Simulation summary

VSSe, two-dimensional (2D) nanosheet
functional: PBE
mean distance to the nearest neighbour: 2.386 Å
height between the outermost atoms: 3.179 Å
lattice constant a: 3.257 Å
lattice constant b: 5.672 Å
mean distance from the V site to its 6 nearest neighbours: 2.424 Å

Al₂In₂Na₃K (space group P4̄m2, tetragonal), +1% uniaxial strain along [110], other dimensions held
functional: PBEsol
mean distance to the nearest neighbour: 3.138 Å
shortest distance from Al to its first shell of neighbours: 3.117 Å
longest distance from Al to its first shell of neighbours: 3.774 Å

Cs₂GeI₆ (space group Fm3̄m, cubic), -3.6% uniaxial strain along [110], other dimensions held
functional: PBEsol
mean distance to the nearest neighbour: 3.006 Å
shortest distance from Ge to its first shell of neighbours: 2.761 Å
longest distance from Ge to its first shell of neighbours: 2.768 Å

TiGeO₄ (space group Pmn2₁, orthorhombic), on the lattice of SnGeO4
functional: PBEsol
mean distance to the nearest neighbour: 1.928 Å
mean distance from the Ti site to its 6 nearest neighbours: 2.015 Å

V₂HgCdO₇ (space group C2, monoclinic)
functional: LDA
remark: doubtful
mean distance to the nearest neighbour: 1.777 Å
lattice constant a: 6.993 Å
lattice constant b: 8.830 Å
lattice constant c: 4.964 Å
β of the conventional cell: 103.0 °

WMoRu6 (space group P-6m2), on the lattice of WMoCo6
functional: PBE
mean distance to the nearest neighbour: 2.518 Å
mean distance from the Ru site to its 12 nearest neighbours: 2.535 Å

HgPSeS₂, two-dimensional (2D) nanosheet, on the lattice of HgSbSeS2
functional: PBEsol
mean distance to the nearest neighbour: 2.161 Å
height between the outermost atoms: 4.491 Å
mean distance from the P site to its 3 nearest neighbours: 2.090 Å

CsMnCl₃ (cesium manganese chloride) (space group R3̄m, rhombohedral), +3% uniaxial strain along [1-100], other dimensions held
functional: PBEsol
remark: not the ground state
mean distance to the nearest neighbour: 2.725 Å
shortest distance from Mn to its first shell of neighbours: 2.501 Å
longest distance from Mn to its first shell of neighbours: 2.543 Å

WSiC2 (space group Pm), +1.5% uniaxial strain along [010], other dimensions held
functional: PBE
mean distance to the nearest neighbour: 1.924 Å
shortest distance from Si to its first shell of neighbours: 1.849 Å
longest distance from Si to its first shell of neighbours: 1.996 Å

Ag₂BaSe₂ (space group P3̄m1, trigonal), on the lattice of BaAg2S2
functional: PBEsol
mean distance to the nearest neighbour: 2.714 Å
mean distance from the Se site to its 4 nearest neighbours: 2.630 Å

BiCuNF (space group R3m, rhombohedral), on the lattice of CuBiNH
functional: rev-vdW-DF2
mean distance to the nearest neighbour: 2.229 Å
mean distance from the F site to its 3 nearest neighbours: 2.160 Å

In₂Sc₂YN₅ (space group R3̄m, rhombohedral), +2% uniaxial strain along [1-100], other dimensions held
functional: PBEsol
mean distance to the nearest neighbour: 2.308 Å
shortest distance from Y to its first shell of neighbours: 2.356 Å
longest distance from Y to its first shell of neighbours: 2.366 Å

PtVSe₄, two-dimensional (2D) nanosheet
functional: PBEsol
mean distance to the nearest neighbour: 2.496 Å
height between the outermost atoms: 2.924 Å
lattice constant a: 3.486 Å
lattice constant b: 6.152 Å
mean distance from the V site to its 6 nearest neighbours: 2.499 Å

ReWNbS₆, two-dimensional (2D) nanosheet
functional: PBE
mean distance to the nearest neighbour: 2.413 Å
height between the outermost atoms: 3.208 Å
lattice constant a: 3.207 Å
lattice constant b: 16.65 Å
mean distance from the Re site to its 6 nearest neighbours: 2.402 Å

As₂S₃ (arsenic trisulfide) (space group C2/m, monoclinic), on the lattice of As2Se3
functional: PBE+D3(BJ)
mean distance to the nearest neighbour: 2.395 Å
mean distance from the S site to its first shell of neighbours: 2.622 Å

K₃NaS₂ (space group Fd3̄m, cubic), on the lattice of NaAg3S2
functional: LDA
mean distance to the nearest neighbour: 2.700 Å
mean distance from the K site to its 2 nearest neighbours: 2.698 Å